compound, symmetry, system, theory, remark, result
clean Si(100)-p(2×2) with buckled dimers, -, "surface Si atom (bonded to 3 Si, and to Cl of the adsorbate; 0.3 Å below the adsorbate-free surface's top heavy atom) beside reacted SiCl4 (split into Cl3Si (on Si) and Cl (on Si)), coverage 0.85 × 10¹⁴ cm⁻²", r2SCAN on r2SCAN+rVV10 geometries, other products may be lower, Bader effective charge of silicon in the ground state 0.69 e; Bader charge of Si with the core hole (hole charge included) -0.50 e
tetragonal ZrSiO₄, I4₁/amd, "N at the O position, charge state -1", r2SCAN, -, Bader charge of one Si atom 1.7 Å from the defect center 3.14 e; Bader charge of one Zr atom 2.0 Å from the defect center 2.67 e; Bader charge of one Zr atom 2.2 Å from the defect center 2.69 e; average Bader charge of 2 O atoms 2.5 Å from the defect center -1.48 e; average Bader charge of 2 O atoms 2.8 Å from the defect center -1.48 e; average Bader charge of 4 O atoms 2.9 Å from the defect center -1.49 e
beta-Si₃N₄, -, "P at the N position, charge +2, on the N site with 3 Si at 1.73 Å, atom: Si with 3 N at 1.69 to 1.71 Å and 1 P at 2.19 Å, 2.2 Å from the defect", r2SCAN, -, ground-state partial charge on silicon from Bader analysis 2.98 e; defect-induced change in the Bader charge on silicon -0.10 e
clean m-ZrO₂(1̄11), -, "Si atom (in Cl2HSi; bonded to H and 2 Cl, and to O of the surface) of reacted SiHCl3 (split into Cl2HSi (on O and Zr) and Cl (on Zr)), coverage 0.75 × 10¹⁴ cm⁻²", r2SCAN on r2SCAN+rVV10 geometries, other products may be lower, Bader effective charge of silicon in the ground state 2.90 e; Bader charge of Si with the core hole (hole charge included) 2.44 e; Bader electrons gained by the adsorbate upon core-hole creation (overestimates the charge transfer) 0.33
"clean (010) face of orthorhombic NiSi (Pnma, shortest axis b)", -, "Si atom (bonded to C and 3 Cl, and to Si of the surface) of intact adsorbed SiMeCl3, coverage 0.89 × 10¹⁴ cm⁻²", r2SCAN on r2SCAN+rVV10 geometries, "the thin slab distorts; the surface is metastable, as it has a lower form; at best metastable, as a reacted form is lower", Bader effective charge of silicon in the ground state 1.69 e; Bader charge of Si with the core hole (hole charge included) 0.87 e; Bader electrons gained by the adsorbate upon core-hole creation (overestimates the charge transfer) 0.94
α-cristobalite SiO2(101) with 4.9 single silanols per nm², -, "Si atom (in Cl4Si2; bonded to Cl and Si, and to O of the surface) of the adsorbed product of the step O-Si(SiCl3)Cl2* + H → O-Si(SiCl3)Cl* + HCl (earlier: Si2Cl6 binds at O-H and loses Cl as HCl; SiCl3 = trichlorosilyl), coverage 0.61 per nm²", r2SCAN on r2SCAN+rVV10 geometries, the product may have lower forms, Bader effective charge of silicon in the ground state 1.69 e; Bader charge of Si with the core hole (hole charge included) 1.24 e; spin magnetic moment localised on the silicon site in the ground state (GS) 0.27 μ_B; local spin moment of Si in the presence of the core hole 0.31 μ_B; Bader electrons gained by the adsorbate upon core-hole creation (overestimates the charge transfer) 0.25
4H-SiC, P63mc, "B on Si's site next to a vacancy of C, 4H polytype, charge -1, on the C site with 4 Si at 1.88 to 1.90 Å and the Si site with 4 C at 1.88 to 1.89 Å", r2SCAN, the vacancy's electrons may be shared out unevenly, Bader charge of one Si atom 5.5 Å from the defect center 2.75 e
bare (110)-oriented molybdenum surface, -, "Si atom (bonded to N and 3 C; one of 2 alike) of intact adsorbed SiMe3(NHSiMe3), coverage 0.89 × 10¹⁴ cm⁻²", r2SCAN on r2SCAN+rVV10 geometries, the hole is probably overscreened in this small cell, Bader charge of Si with the core hole (hole charge included) 2.08 e; Bader electrons gained by the adsorbate upon core-hole creation (overestimates the charge transfer) 0.45
bare (111)-oriented rhodium surface, -, "Si atom (in ClSi; bonded to Cl, and to 3 Rh of the surface) of reacted SiCl2 (split into ClSi (on Rh) and Cl (on Rh)), coverage 1.01 × 10¹⁴ cm⁻²", r2SCAN on r2SCAN+rVV10 geometries, other products may be lower, Bader effective charge of silicon in the ground state 1.65 e; Bader charge of Si with the core hole (hole charge included) 0.64 e; Bader electrons gained by the adsorbate upon core-hole creation (overestimates the charge transfer) 1.79
"amorphous Si2N2O with 1.7 NH2, 3.4 OH and 3.4 NH per nm²", -, "surface Si atom (bonded to O and 2 N, and to O of the adsorbate; 2.1 Å below the adsorbate-free surface's top heavy atom) beside reacted MeCHO (turned into C2H6NO (with NH2 from the slab, on Si)), coverage 0.85 × 10¹⁴ cm⁻²", r2SCAN on r2SCAN+rVV10 geometries, "one small patch, and a learned potential made the glass; the surface is metastable, as it has a lower form; other products may be lower", Bader effective charge of silicon in the ground state 3.14 e; Bader charge of Si with the core hole (hole charge included) 3.18 e
clean p(2×2)-reconstructed Si₀.₅Ge₀.₅(100) surface with asymmetric dimers, -, "surface Si atom (bonded to 3 Ge, and to C of the adsorbate; 0.4 Å below the adsorbate-free surface's top heavy atom) beside reacted AlEt3 (split into C4H10Al (on Ge) and C2H5 (on Si)), coverage 0.82 × 10¹⁴ cm⁻²", r2SCAN on r2SCAN+rVV10 geometries, one random arrangement of the alloy; other products may be lower, Bader effective charge of silicon in the ground state 1.02 e; Bader charge of Si with the core hole (hole charge included) -0.02 e
bare (111)-oriented copper surface, -, "Si atom (in Cl5Si2; bonded to 2 Cl and Si, and to 3 Cu of the surface) of reacted Si2Cl6 (split into Cl5Si2 (on Cu) and Cl (on Cu)), coverage 1.14 × 10¹⁴ cm⁻²", r2SCAN on r2SCAN+rVV10 geometries, other products may be lower, Bader effective charge of silicon in the ground state 1.48 e; Bader charge of Si with the core hole (hole charge included) 0.48 e; Bader electrons gained by the adsorbate upon core-hole creation (overestimates the charge transfer) 0.99
zincblende GaAs, F4̄3m, "Si at the As position adjacent to an As monovacancy, charge +2, atom: Si with 4 Ga at 2.33 to 2.42 Å, part of the defect", r2SCAN, -, ground-state partial charge on silicon from Bader analysis -0.08 e
TiAlN2, I41/amd, "interstitial Si, an ordered alloy", r2SCAN, -, Si Bader charge 1.57 e; magnetic moment on the Si atom 0.0 μ_B; defect relaxation volume 21.5 Å³; nearest Si–N separation 1.74 Å; nearest Si–Al separation 2.06 Å
bare (100) face of MgO, -, "Si atom (bonded to 4 Cl, and to O of the surface) of intact adsorbed SiCl4, coverage 0.71 × 10¹⁴ cm⁻²", r2SCAN on r2SCAN+rVV10 geometries, a bond of the surface opens, Bader effective charge of silicon in the ground state 2.91 e; Bader charge of Si with the core hole (hole charge included) 2.27 e; Bader electrons gained by the adsorbate upon core-hole creation (overestimates the charge transfer) 0.33
interstitial Si in amorphous W₂N, -, "relaxation started from the biggest holes in the network, averaged over sites", r2SCAN, a learned potential made the glass, Si Bader charge at the local minimum 0.56 e; Bader atomic volume of Si in the relaxed resting position 12.0 Å³; Si magnetic moment at the energy minimum 0.0 μ_B; distance from Si to its nearest neighbor at rest 1.94 Å
bare (111)-oriented aluminum surface, -, "Si atom (in Cl3Si; bonded to 3 Cl, and to Al of the surface) of reacted SiCl4 (split into Cl3Si (on Al) and Cl (on Al)), coverage 0.91 × 10¹⁴ cm⁻²", r2SCAN on r2SCAN+rVV10 geometries, other products may be lower, Bader effective charge of silicon in the ground state 1.50 e; Bader charge of Si with the core hole (hole charge included) 1.09 e; Bader electrons gained by the adsorbate upon core-hole creation (overestimates the charge transfer) 0.66
clean Si-Co-Si trilayer-terminated CoSi₂(111), -, "surface Si atom (bonded to 3 Co and 3 Si, and to Cl of the adsorbate; level with the adsorbate-free surface's top heavy atom) beside reacted Si2Cl6 (split into Cl5Si2 (on Co) and Cl (on Co and Si)), coverage 0.91 × 10¹⁴ cm⁻²", r2SCAN on r2SCAN+rVV10 geometries, other products may be lower, Bader effective charge of silicon in the ground state 0.98 e; Bader charge of Si with the core hole (hole charge included) 0.03 e
tetragonal MoSi₂, I4/mmm, C11b-type structure, r2SCAN, -, Bader charge of Si (on the site beside 5 Si and 5 Mo) -0.05 e; Bader charge of Mo (on the site beside 10 Si) 0.10 e
Ru, Fm-3m, Si on Ru's site at the intrinsic stacking fault on (111), r2SCAN (VASP), -, "Q_Bader(Si), site nearest the fault plane 0.3 e; d_min(Si–Ru) at the site closest to the fault plane 2.657 Å; off-center displacement of Si at the site closest to the fault plane 0.05 Å; Bader charge of Si far from the fault 0.3 e; distance from Si to its nearest Ru neighbor in the bulk-like region far from the fault 2.694 Å; off-center displacement of Si far from the fault 0.00 Å"
tetragonal HfSiO₄, I4₁/amd, "O monovacancy, charge +2, atom: Si with 4 O at 1.60 to 1.76 Å, 2.5 Å from the defect", r2SCAN, -, ground-state partial charge on silicon from Bader analysis 3.16 e; defect-induced change in the Bader charge on silicon -0.03 e
trigonal Nb₂N, P3̄1m, "Si at the N position, most favorable crystallographically distinct site", r2SCAN, -, Si Bader charge -1.19 e; magnetic moment on the Si atom 0.0 μ_B; defect relaxation volume 14.0 Å³; nearest Si–Nb separation 2.37 Å
bare (110)-oriented tungsten surface, -, "Si atom (in ClSi; bonded to Cl, and to 4 W of the surface) of reacted SiCl4 (split into ClSi (on W) and 3 × Cl (on W)), coverage 0.88 × 10¹⁴ cm⁻²", r2SCAN on r2SCAN+rVV10 geometries, other products may be lower, Bader effective charge of silicon in the ground state 0.49 e; Bader charge of Si with the core hole (hole charge included) -0.18 e; Bader electrons gained by the adsorbate upon core-hole creation (overestimates the charge transfer) 1.45
bare C54-TiSi2(001), -, "surface Si atom (bonded to 2 Si and 4 Ti, and to B of the adsorbate; 0.1 Å above the adsorbate-free surface's top heavy atom) beside reacted B2H6 (rearranged), coverage 0.64 per nm²", r2SCAN on r2SCAN+rVV10 geometries, "the thin slab distorts; the surface is metastable, as it has a lower form; other products may be lower", Bader effective charge of silicon in the ground state -0.02 e; Bader charge of Si with the core hole (hole charge included) -0.99 e